rev-vdW-DF2 gives the reaction Rh(EtCp)(CO)2* → Rh(EtCp)(CO)* + CO* on Rh(111) (remark: it probably has a faster way to split) a Rh-C bond length in the transition state (breaking bond) of 2.46 Å, a magnitude of the imaginary frequency at the transition state in the rigid-slab approximation of 122 cm^-1, a Bader charge on the adsorbate in the transition state (net) of -0.04 e and an E_ZPE(TS) − E_ZPE(IS) of -0.03 eV.